Calculated properties

crystal  system  method  remark  binding energy of the Ir 4f7/2 photoemission line (zero at the Fermi level, calibrated using one measured line) [eV]  Ir 4f7/2 CLS relative to the substrate component [eV]  initial-state component of the Ir 4f7/2 binding energy shift with respect to the substrate line [eV]  Ir 4f7/2 final-state shift vs. the substrate line [eV]
bare Ir(111) surface  surface Ir atom (bonded to 9 Ir, and to C and Cr of the adsorbate; 0.2 Å above the adsorbate-free surface's top heavy atom) beside reacted Cr(CO)6 (split into C4CrO4 (on Ir) and 2 × CO (on Ir)), coverage 0.98 per nm²  r2SCAN ΔSCF on r2SCAN+rVV10 geometries  its lab check passed, but had no case like this; other products may be lower  60.66  -0.15  -0.32  0.17